Fe6Ga (space group No. 12) by PBEsol+DMFT => calculated Eg 0.00 eV
Ti3IrO(110) surface (space group No. 63), slab thickness = 11.4 Å by HSE06 => calculated Eg 0.00 eV
CuHg2BS4 (space group I-4) by HSE06 => calculated Eg 1.25 eV
Ti4GeSi(101) surface (space group No. 124), slab thickness = 9.6 Å by HSE06 => calculated Eg 0.00 eV
Y3CoTe (space group No. 11) by PBEsol => calculated Eg 0.00 eV
SrCoSeO6 (space group P312), (11-20) surface, 7.3 Å film by HSE06 => calculated Eg 2.66 eV
Pb2SnS3(010) surface (space group No. 44), slab thickness = 8.8 Å by PBEsol => calculated Eg 0.28 eV
Pt2NiSi4 (space group R-3m), (11-20) surface, 7.5 Å film by HISS => calculated Eg 0.00 eV
Pd6AuZn2(010) surface (space group No. 69), slab thickness = 10.9 Å by r²SCAN+SOC => calculated Eg 0.00 eV
BeSnPSb (space group No. 9) by HSE12 => calculated Eg 0.86 eV
Pt2CuAl (space group No. 139) by HSE06 => calculated Eg 0.00 eV
Y3Pt2Ag3 (space group P-62m) by TM => calculated Eg 0.00 eV
Li2SeI6 (space group No. 148), nanosheet, 1 layer thick by HISS+SOC => calculated Eg 2.54 eV
SrMnSb2(100) surface (space group No. 129), slab thickness = 4.4 Å by BLYP (remark: not the ground state) => calculated Eg 0.00 eV
La2Y2PtCu3 (space group Pmm2) by HSE06 => calculated Eg 0.00 eV
Rb5AuO2Te (space group No. 123) by GW (G0W0 from r²SCAN) => calculated Eg 2.33 eV
SrPdSb (space group I41md), (100) surface, 9.0 Å film by TASK => calculated Eg 0.00 eV
Ir2Rh(001) surface (space group No. 71), slab thickness = 12.1 Å by PBEsol => calculated Eg 0.00 eV
RbCuH2 (space group Fd-3m) by DD-r²SCANH => calculated Eg 3.92 eV
La2LuScO6 (space group P-6m2), (11-20) surface, 3.8 Å film by HSE06 => calculated Eg 4.38 eV
Ca3PdZn8 (space group C2/m), (100) surface, 4.4 Å film by r²SCAN+D3(BJ)-ATM => calculated Eg 0.00 eV
Y5CuIn4(110) surface (space group No. 123), slab thickness = 7.4 Å by WC => calculated Eg 0.00 eV
TiNb3CN3(11-20) surface (space group No. 160), slab thickness = 7.7 Å by HSE06 => calculated Eg 0.00 eV
Ti5Rh4Pt(110) surface (space group No. 123), slab thickness = 4.1 Å by HSEsol => calculated Eg 0.00 eV
Rb2SrZn2S4 (space group No. 12) by LDA => calculated Eg 1.97 eV
GeSi8C(11-20) surface (space group No. 160), slab thickness = 7.4 Å by PBEsol => calculated Eg 0.00 eV
Sr4RhAg (space group No. 15) by PBEsol => calculated Eg 0.00 eV
AgCu2I4 (space group No. 5) by r2SCAN => calculated Eg 0.00 eV
AgCu2Al(110) surface (space group No. 99), slab thickness = 4.3 Å by HSE06 => calculated Eg 0.00 eV
Sr2ScZrO6(010) surface (space group No. 14), slab thickness = 8.7 Å by r2SCAN => calculated Eg 0.00 eV
Ti4CoGe3(101) surface (space group No. 140), slab thickness = 4.4 Å by HSE06 => calculated Eg 0.00 eV
IrPd3As8 (space group R-3), (0001) surface, 3.5 Å film by HISS => calculated Eg 0.00 eV